Simulation summary

GGA-PBEsol predicts that Na substituting for In in wurtzite InN (1 in 24) (remark: doubtful: the moment doesn't fit the electron count, so bands are partly filled on this k-mesh) has a total spin moment ms of the cell of 1.51 μ_B and a largest atomic spin magnetic moment of 0.244 μ_B. r²SCAN gives Na substituting for Ni in hexagonal Ba1 Ni1 O3 [P6₃mc] (1 in 6) a total spin moment ms of the cell of 3 μ_B and a largest atomic spin magnetic moment of 0.301 μ_B. DFT-LDA gives a neutral F interstitial in NaBiF6 [R-3] (32-atom cell) a total spin moment ms of the cell of 1 μ_B and a largest atomic spin magnetic moment of 0.521 μ_B. GGA-PBEsol predicts that neutral interstitial Co in orthorhombic Ca1 Co1 O1 S1 [Cmc2₁] (32-atom cell) (remark: doubtful: the moment doesn't fit the electron count, so bands are partly filled on this k-mesh) has a total spin moment ms of the cell of 2.59 μ_B and a largest atomic spin magnetic moment of 1.788 μ_B. SCAN+rVV10 predicts that the neutral As vacancy (site 4 of 5) in rhombohedral As5 Ga3 In4 P2 [R3m] (42-atom cell) (remark: doubtful: the moment doesn't fit the electron count, so bands are partly filled on this k-mesh) has a total spin moment ms of the cell of 0.873 μ_B and a largest atomic spin magnetic moment of 0.090 μ_B. MVS predicts that Te substituting for I in hexagonal Ca1 I1 N1 Sr1 [P6₃mc] (1 in 8) (remark: doubtful: the moment doesn't fit the electron count, so bands are partly filled on this k-mesh) has a total spin moment ms of the cell of 0.570 μ_B and a largest atomic spin magnetic moment of 0.108 μ_B. DFT-LDA predicts that Ge substituting for P (site 1 of 2) in monoclinic As1 Mg2 P3 Sn2 [C2] (1 in 12) (remark: doubtful) has a total spin moment ms of the cell of 0.111 μ_B and a largest atomic spin magnetic moment of 0.066 μ_B. rVV10 predicts that Co substituting for Ge in thortveitite-type In₂Ge₂O₇ [C2/m] (1 in 8) has a total spin moment ms of the cell of 5.001 μ_B and a largest atomic spin magnetic moment of 3.027 μ_B. r²SCAN gives Cr substituting for B in wurtzite BP [P6₃mc] (1 in 36) a total spin moment ms of the cell of 3 μ_B and a largest atomic spin magnetic moment of 2.457 μ_B. r²SCAN predicts that a neutral Si-on-Li antisite defect in tetragonal Li2 O4 Si1 Sr1 [I4̄2m] (32-atom cell) has a total spin moment ms of the cell of 1 μ_B and a largest atomic spin magnetic moment of 0.249 μ_B. HSE gives a neutral Li interstitial in trigonal Ba2 F6 Mg1 [P3̄m1] (27-atom cell) (remark: doubtful) a total spin moment ms of the cell of 0.250 μ_B and a largest atomic spin magnetic moment of 0.009 μ_B. GGA-PBEsol predicts that N substituting for O (next to 2 Cu and 2 Mg) in orthorhombic Cu2 Mg1 O4 [Imma] (6.25% N) (remark: doubtful) has a total spin moment ms of the cell of 2.497 μ_B. MS2 predicts that N substituting for O (site 4 of 5) in MgZn4O5 [R3m] (6.67% N) (remark: doubtful) has a total spin moment ms of the cell of 1 μ_B and a largest atomic spin magnetic moment of 0.457 μ_B. DFT-LDA predicts that Ge substituting for Bi in orthorhombic Bi1 H1 O6 Se2 [Cmc2₁] (1 in 4) (remark: doubtful: the moment doesn't fit the electron count, so bands are partly filled on this k-mesh) has a total spin moment ms of the cell of 0.500 μ_B and a largest atomic spin magnetic moment of 0.243 μ_B. r²SCAN gives the neutral Cs vacancy in cubic Cs2 F6 K1 Rh1 [Fm3̄m] (40-atom cell) a total spin moment ms of the cell of 1 μ_B and a largest atomic spin magnetic moment of 0.168 μ_B. HSE predicts that Ca substituting for Mg in rhombohedral Bi2 Fe1 Mg1 O6 [R3] (1 in 4) has a total spin moment ms of the cell of 14 μ_B and a largest atomic spin magnetic moment of 3.466 μ_B. AM05 predicts that Se substituting for Cl in trigonal Ba1 Cl6 In1 Li1 [P312] (16.7% Se) has a total spin moment ms of the cell of 1 μ_B and a largest atomic spin magnetic moment of 0.489 μ_B. SCAN+rVV10 predicts that the neutral I vacancy (site 1 of 3) in rhombohedral Ca2 I6 Pb1 [R3̄m] (36-atom cell) has a total spin moment ms of the cell of 1 μ_B and a largest atomic spin magnetic moment of 0.045 μ_B. DFT-LDA gives P substituting for O (2-fold site) in monoclinic Li1 Nb1 O3 [Pm] (1 in 18) a total spin moment ms of the cell of 1 μ_B and a largest atomic spin magnetic moment of 0.257 μ_B. r2SCAN+D4 predicts that Se substituting for Cl in monoclinic Cl2 H8 N4 Zn1 [C2/m] (1 in 6) has a total spin moment ms of the cell of 1 μ_B and a largest atomic spin magnetic moment of 0.583 μ_B. GGA-PBEsol predicts that Mn substituting for Mg (10-fold site) in rhombohedral Au1 Mg4 Sn1 [R3̄m] (1 in 16) (remark: doubtful) has a total spin moment ms of the cell of 3.652 μ_B. optB88-vdW predicts that the neutral Sb vacancy in rhombohedral In4 P3 Sb1 [R3m] (32-atom cell) (remark: doubtful) has a total spin moment ms of the cell of 0.467 μ_B and a largest atomic spin magnetic moment of 0.080 μ_B. GGA-PBEsol gives neutral interstitial As in rhombohedral As1 Cl1 Sr2 [R3̄m] (28-atom cell) a total spin moment ms of the cell of 1 μ_B and a largest atomic spin magnetic moment of 0.172 μ_B. BEEF-vdW predicts that neutral interstitial Na in rhombohedral NaN₃ (32-atom cell) (remark: doubtful: the moment doesn't fit the electron count, so bands are partly filled on this k-mesh) has a total spin moment ms of the cell of 0.875 μ_B and a largest atomic spin magnetic moment of 0.081 μ_B. r²SCAN gives neutral interstitial Bi in monoclinic Au1 Bi1 O6 Sr2 [C2/m] (50-atom cell) a total spin moment ms of the cell of 1 μ_B and a largest atomic spin magnetic moment of 0.161 μ_B. r²SCAN predicts that As substituting for Se (site 3 of 3) in monoclinic Mg3 S5 Se3 Zn5 [Pm] (1 in 6) (remark: doubtful: the moment doesn't fit the electron count, so bands are partly filled on this k-mesh) has a total spin moment ms of the cell of 0.778 μ_B and a largest atomic spin magnetic moment of 0.237 μ_B. HLE17 predicts that the neutral Al vacancy (next to 4 Sb) in tetragonal Al5 P1 Sb4 [I4̄] (40-atom cell) (remark: doubtful: the moment doesn't fit the electron count, so bands are partly filled on this k-mesh) has a total spin moment ms of the cell of 0.783 μ_B and a largest atomic spin magnetic moment of 0.069 μ_B. DFT-LDA predicts that Mo substituting for As (6-fold site) in alpha-As₂Te₃ [C2/m] (8.33% Mo) has a total spin moment ms of the cell of 2.957 μ_B and a largest atomic spin magnetic moment of 2.460 μ_B. DFT-LDA gives a neutral Sb vacancy (next to 4 Al) in GaAl4As2Sb3 [P1] (40-atom cell) (remark: doubtful: the moment doesn't fit the electron count, so bands are partly filled on this k-mesh) a total spin moment ms of the cell of 0.816 μ_B and a largest atomic spin magnetic moment of 0.353 μ_B. r²SCAN gives Mg substituting for Cu in trigonal Al1 Cu2 Ga1 O4 [P3̄m1] (12.5% Mg) (remark: doubtful: two programs disagree under PBEsol) a total spin moment ms of the cell of 0.960 μ_B. HSE predicts that the neutral S vacancy (site 3 of 4) in a sheet of Hf2 S4 Se2 Zr1 (27-atom cell) (remark: doubtful) has a total spin moment ms of the cell of 2 μ_B. optB88-vdW gives Ir substituting for Ti in monoclinic S3 Ti1 [P2₁/m] (1 in 8) a total spin moment ms of the cell of 0.982 μ_B and a largest atomic spin magnetic moment of 0.224 μ_B.